First-principles data

With SOGGA11, we obtain for VIr in P21/m (using the NbIr cell parameters) a density of states within about 0.2 eV of the Fermi level of 1.072 states/eV per atom and a mean Fermi velocity of 2.793 10⁵ m/s. With AM05, we obtain for RbCsO6 in Cmmm an energy of formation of -0.79 eV per atom. Calculations on MgCo2Al3 in P4/mmm (using the MgRu2Al3 cell parameters) with DFT-r2SCAN yield a mean distance to the nearest neighbour of 2.586 Å and a mean distance from the Co site to its 8 nearest neighbours of 2.548 Å. Calculations on HfPdCuIn in F-43m with HSE03 (remark: without LO-TO splitting) yield a top optical phonon of 157 cm⁻¹. With DFT-HSE06, we obtain for SrMgMnPt2 in I-4m2 (remark: not the ground state) a net moment of 0.95 μB per atom. Calculations on ordered MgS0.2Te0.8 in I-4 with DFT-PBEsol yield an elastic Debye temperature of 201.0 K. Calculations on beta-PbO2 in P42/mnm (+1.5% axial strain in the [100] direction) with DFT-r2SCAN yield a lattice constant c of 3.395 Å, a density of 9.359 g/cm³, a mean distance to the nearest neighbour of 2.173 Å, a shortest distance from O to its first shell of neighbours of 2.173 Å, a longest distance from O to its first shell of neighbours of 2.177 Å and a mean transverse strain of -0.591 %. In the lab, unstrained PbO2 (P42/mnm) shows a density of 9640 kg/m³ (298 K). In the lab, unstrained PbO2 (rutile, P42/mnm) shows a = 4.946, c = 3.379 Å. Calculations on BaSr2CaSe4 in Cmmm with DFT-PBEsol yield a longitudinal speed of sound in a polycrystal of 4.214 km/s, a transverse speed of sound in a polycrystal of 2.449 km/s and an elastic Debye temperature of 260.8 K. With Stillinger-Weber (force field), we obtain for ZnHg4S2Te3 in R3m (remark: without LO-TO splitting) a top optical phonon of 392 cm⁻¹. Calculations on Mg2PtSi in P63/mmc with DFT-HSE06 yield a density of states within about 0.2 eV of the Fermi level of 0.178 states/eV per atom. Calculations on CaPtSn2Si in I4mm with DFT-r2SCAN yield a lowest optical phonon at the zone centre (negative if imaginary) of 77.15 cm⁻¹. With DFT-PBEsol, we obtain for Ga5P4As in R3m (remark: doubtful) a static permittivity of 13.2.